Computed values

HI_ads → H_ads + I_ads on I-precovered Mo(110), with 6.2 × 10^14 I atoms/cm² already on the surface, periodic surface cell of 1.12 square nanometres by r2SCAN+rVV10//rev-vdW-DF2 (remark: the same calculation in rev-vdW-DF2 missed its lab check on clean surfaces' barriers; any barrier to entering the layer is left out) => saddle-point energy with respect to the gaseous reactant -0.19 eV
reaction Ru(C6H6)(chd)* → Ru(cyclo[CH2CHCHCHCHCH])(C6H6)* + H* on Ru(0001) precovered with 3.8 NH per nm², 1.59 nm² cell, chd: 1,3-cyclohexadiene by r2SCAN+rVV10//rev-vdW-DF2 (remark: the same calculation in rev-vdW-DF2 missed its lab check on clean surfaces' barriers; any barrier to entering the layer is left out) => saddle-point energy with respect to the gaseous reactant -0.20 eV